Calculated properties

We ran HSE on GdAgO [P4/nmm, No. 129] and found that its density of states within about 0.2 eV of the Fermi level is 0.098 states/eV per atom, its spin polarisation near the Fermi level is 21.00 % and its largest spin moment on one atom is 6.864 μB. When AlB2-type HfB2 (+3% axial strain along [11-20] at fixed cross-section) is calculated with rev-vdW-DF2, the density of states within about 0.2 eV of the Fermi level is 0.099 states/eV per atom, the energy relative to the unstrained cell is 15.76 meV/atom and the uniaxial stress, positive in tension is 16.40 GPa. When Ti2RuB2 [P4/mbm] is calculated with r²SCAN, the density of states within about 0.2 eV of the Fermi level is 0.186 states/eV per atom. When Sc4BS3 [Cmmm, No. 65] is calculated with HSE, the density of states within about 0.2 eV of the Fermi level is 0.200 states/eV per atom, the shear modulus (Hill average) is 76.33 GPa, the Young's modulus (Hill average) is 184.4 GPa, the Poisson's ratio (Hill average) is 0.208, the longitudinal speed of sound in a polycrystal is 7.698 km/s and the transverse speed of sound in a polycrystal is 4.673 km/s. When Sn4ZnTe5 [I4, No. 79] is calculated with MVS, the density of states within about 0.2 eV of the Fermi level is 0.100 states/eV per atom. When ScRuP [P-62m, No. 189] is calculated with r²SCAN, the density of states within about 0.2 eV of the Fermi level is 0.295 states/eV per atom. When TiO [P-62m, No. 189] is calculated with TASK, the density of states within about 0.2 eV of the Fermi level is 0.095 states/eV per atom. We ran BEEF-vdW on Rh3AsP [I2_12_12_1, No. 24] (+2.4% equibiaxial strain in (100)) and found that its density of states within about 0.2 eV of the Fermi level is 0.535 states/eV per atom, its energy relative to the unstrained cell is 14.08 meV/atom and its mean in-plane stress, positive in tension is 6.228 GPa. When Cu3Ni [I4/mmm, No. 139] (lattice parameters set to Cu3Al values) is calculated with DFT-LDA, the density of states within about 0.2 eV of the Fermi level is 0.501 states/eV per atom, the mean Fermi velocity is 5.137 10⁵ m/s and the largest spin moment on one atom is 0.000 μB. When Ti2Se [P6_3/mmc, No. 194] (lattice parameters set to Hf2Se values) is calculated with LAK, the density of states within about 0.2 eV of the Fermi level is 0.892 states/eV per atom. When L12-ordered AgCu3 (lattice parameters set to PdCu3 values) is calculated with mBEEF, the density of states within about 0.2 eV of the Fermi level is 0.315 states/eV per atom. When NiAs-type TiAs (pressurized to 2 GPa) is calculated with optB88-vdW, the density of states within about 0.2 eV of the Fermi level is 0.834 states/eV per atom and the mean Fermi velocity is 2.861 10⁵ m/s. We ran r²SCAN on V4SiC2P [P-6m2] and found that its density of states within about 0.2 eV of the Fermi level is 0.526 states/eV per atom. We ran SG4 on Pt6AgSb [Fm-3m, No. 225] (lattice parameters set to Pt6CuSb values) and found that its density of states within about 0.2 eV of the Fermi level is 0.709 states/eV per atom. When AgCu2AuSn2 [I4mm, No. 107] is calculated with r2SCAN+SOC, the density of states within about 0.2 eV of the Fermi level is 0.301 states/eV per atom. When TaMoRh6 [P-6m2, No. 187] is calculated with SCAN, the density of states within about 0.2 eV of the Fermi level is 0.653 states/eV per atom. When Y2ScIn2 [Immm] is calculated with HSEsol, the density of states within about 0.2 eV of the Fermi level is 0.767 states/eV per atom. We ran rMS-RPBEl on Ca3InO [Pm-3m, No. 221] (pressurized to 4 GPa) and found that its density of states within about 0.2 eV of the Fermi level is 0.663 states/eV per atom. When LaO2 [I4/mmm, No. 139] is calculated with DFT-LDA, the density of states within about 0.2 eV of the Fermi level is 0.372 states/eV per atom and the mean Fermi velocity is 5.656 10⁵ m/s. We ran HSE on TaTiN [P31m, No. 157] and found that its density of states within about 0.2 eV of the Fermi level is 0.241 states/eV per atom. When NiAgCu2 [P4mm, No. 99] is calculated with WC, the density of states within about 0.2 eV of the Fermi level is 0.526 states/eV per atom and the mean Fermi velocity is 5.100 10⁵ m/s. When ScGaAl [Pmma, No. 51] is calculated with HISS, the density of states within about 0.2 eV of the Fermi level is 0.298 states/eV per atom. When Pd2ZnAl [P4/mmm] (on the lattice of Pd2AuAl) is calculated with MS-B86bl, the density of states within about 0.2 eV of the Fermi level is 0.399 states/eV per atom and the mean Fermi velocity is 7.047 10⁵ m/s. We ran GGA-PBEsol on SnGe5C2 [R3m] (-0.75% biaxial strain in the (0001) plane) and found that its density of states within about 0.2 eV of the Fermi level is 0.120 states/eV per atom, its energy relative to the unstrained cell is 1.163 meV/atom and its mean in-plane stress, positive in tension is -1.350 GPa.